Computed values

Crystal & Space group & Functional & Net moment [μB per atom] \\
\hline
KFeC$_2$O$_6$ & #205 & DFT-r2SCAN & 0.0 \\
BiYS$_3$ & #62 & r2SCAN+D4 & 0.0 \\
K4Sb2Br3Cl9 & P1 & HSEsol & 0.0 \\
KNiIO$_6$ (potassium nickel(IV) periodate) & #149 & DFT-r2SCAN & 0.0 \\
Y$_3$Lu & #221 & DFT-r2SCAN & 0.0 \\
rock salt thallium iodide & - & DFT-r2SCAN & 0.0 \\
Fe$_5$O$_8$H$_2$ & #44 & DFT-r2SCAN & 0.9 \\
Co$_4$ZnSiO$_8$ & #44 & r2SCAN+U & 0.0 \\
Li4BaSrTe4 & P4/mmm & HSEsol & 0.0 \\
AuKH$_3$ & #139 & DFT-r2SCAN & 0.0 \\
NaBO$_2$ (sodium metaborate) & #14 & DFT-r2SCAN & 0.0 \\
CuCs$_3$F$_6$ & #12 & DFT-PBE & 0.0 \\